First-principles data

Formula & Theory & Remark & Result \\
\hline
adsorbed SiHCl2 on Mo(110) & rev-vdW-DF2 & this method missed its lab check; some starts fell apart, so it may be short-lived & E_form (ref. HCl(g), SiH4(g), H2(g)) -3.74 eV \\
adsorbed NHN on Ru(0001) & RPBE//rev-vdW-DF2 & the same calculation in rev-vdW-DF2 missed its lab check & formation energy referenced to gas-phase NH3 and H2 1.91 eV \\